Simulation summary

Crystal & Symmetry & Method & Bulk modulus B$_0$ [GPa] \\
\hline
Ba2Sr2Au3 & I213 & r2SCAN meta-GGA & 28 \\
Hf$_2$TiO$_6$ & P4$_2$/mnm & r2SCAN+rVV10 & 234 \\
SrErF$_5$ & C2/c & r2SCAN+rVV10 & 92 \\
Pb16PdZr12Ti3O48 & P1 & r2SCAN meta-GGA & 86 \\
ScVSi & Pmmn & r2SCAN+rVV10 & 118 \\
Ta$_2$V$_2$C$_3$ & C2/m & r2SCAN meta-GGA & 249 \\
ScNiIn & Pmma & r2SCAN meta-GGA & 100 \\
Ta$_2$Ni$_3$Ru$_3$ & Pmmm & r2SCAN meta-GGA & 268 \\
ScAsS & Pnma & r2SCAN meta-GGA & 96 \\
Co$_2$Al$_3$ & I4/mmm & r2SCAN meta-GGA & 161 \\
Co$_8$SbO$_4$(PO$_4$)$_3$F$_4$ & P1 & r2SCAN+U & 123 \\
Li$_2$PbI$_4$ & Cmmm & r2SCAN+rVV10 & 19 \\
NaInW$_2$O$_8$ & P2/c & r2SCAN meta-GGA & 94 \\
PdGeTe & Pca2$_1$ & r2SCAN meta-GGA & 95 \\
Sc$_2$VO$_5$ & P1 & r2SCAN+U & 183 \\
Ca3NiMnO6 & R-3c & r2SCAN meta-GGA & 136 \\
Mg$_{15}$Hf$_{48}$GeN$_{16}$ & Fmm2 & r2SCAN meta-GGA & 126 \\
Ag2ZnGeTe3S & Cm & r2SCAN+rVV10 & 51 \\
AgNb4S8 & R3m & r2SCAN+rVV10 & 58 \\
BiNb15N20 & Cm & r2SCAN meta-GGA & 249 \\
Ba$_3$Fe$_2$O$_6$ & R-3 & r2SCAN+U & 82 \\
Zr$_7$RuMo$_8$O$_{32}$ & I-42m & r2SCAN+U & 273 \\
Ag2ZnSnSeS3 & Cm & r2SCAN+rVV10 & 62 \\
YFe$_4$Ge$_2$ & Pnnm & r2SCAN meta-GGA & 118 \\